| Formula | Symmetry | Case | Theory | Result |
|---|---|---|---|---|
| Al2IrCoBe8 | #115 | - | HSE06 | volume per atom 9.0 A^3/atom |
| Pd2La2O7 | #227 | cell parameters taken from La2Ni2O7 | r2SCAN | calculated VBM–CBM gap 0.93 eV |
| Mg7P3 | #186 | - | PET-OMat-S (machine-learned potential) | bulk modulus B 47 GPa |
| Cu2InAlO4 | P2/m | - | GW (G₀W₀@PBEsol) | calculated VBM–CBM gap 2.23 eV |